Simulation summary

When Si: silicon with 1 Ga added and 3 Si removed, structure 4a98e5 is calculated with PBEsol, the relative energy (starting structure = 0) is -0.47 eV.